Computed values

optB88-vdW//rev-vdW-DF2 predicts that the reaction Ru(EtCp)(dmpd)* → Ru(CH3C(CH2)CC(CH2)CH3)(EtCp)* + H* on Ru(10-11) (dmpd: 2,4-dimethylpentadienyl) (remark: the same calculation in rev-vdW-DF2 missed its lab check) has a forward activation barrier from the adsorbed reactant of 0.96 eV and a transition-state energy referenced to the vapour-phase reactant of -0.79 eV.

rev-vdW-DF2 predicts that MoN(CO)2* → MoN(CO)* + CO* on Mo(110) (remark: this method missed its lab check) has a forward activation barrier from the adsorbed reactant of 0.34 eV.